First-principles data

formula  system  functional  remark  result
low-cristobalite SiO$_2$(101) (single-silanol coverage: 4.9 nm⁻²)  band of the Si-O stretch of O bonded to Hf and Si (mixed with the Hf-O stretch of O bonded to Hf and Si; one mode per cell) at the reacting site before the step O-HfBr3* + H2S → O-HfBr2(SH)* + HBr (earlier: HfBr4 binds at O-H and loses Br as HBr), simulation cell of 1.6 nm²  r2SCAN+rVV10  -  average length of the bonds undergoing the stretching vibration 1.621 Å; Cartesian IFC between the bonded atoms in the bond direction 22.9 eV/Å²; contrib. of named motion to band 53 %
OH-covered monoclinic HfO$_2$(-111) (2.3 terminal OH nm⁻², 2.3 bridging OH nm⁻²)  band of the Hf-O stretch of O bonded to Hf and Si (mixed with the antisymmetric Hf-O stretch of O bonded to three Hf and Si; Si-O stretch of O bonded to three Hf and Si; one mode per cell) at the reacting site after the step O-H* + Si(nPr)Cl3 → O-Si(nPr)Cl2* + HCl, simulation cell of 1.3 nm²  rev-vdW-DF2  the product may have lower forms  average length of the bonds undergoing the stretching vibration 2.063 Å
hydroxylated α-Al2O3(0001), with 15.3 bridging OH per nm²  band of the O-H stretch of hydrogen-bonded OH bonded to two Al (one mode per cell) at the reacting site after the step O-H* + O-Hf(OH)3* → (O)2Hf(OH)2* + H2O (earlier: HfCl4 binds at O-H and loses Cl as HCl, then H2O replaces the grafted group's Cl with OH, releasing HCl (three times)), 1.4 nm² cell  r2SCAN+rVV10  the product may have lower forms  average length of the bonds undergoing the stretching vibration 0.976 Å; Cartesian IFC between the bonded atoms in the bond direction 42.4 eV/Å²; d(H···O) 1.99 Å
NH$_2$/H-terminated AlN(10-10) (one NH$_2$ on each surface Al, one H on each surface N)  band of the Al-N stretch of NH bonded to Al and Mo (mixed with the Mo-N stretch of NH bonded to Al and Mo; one mode per cell) at the reacting site after the step N-H* + MoO2Cl2 → N-MoO2Cl* + HCl, simulation cell of 0.9 nm²  GGA-PBEsol  the product may have lower forms  average length of the bonds undergoing the stretching vibration 1.854 Å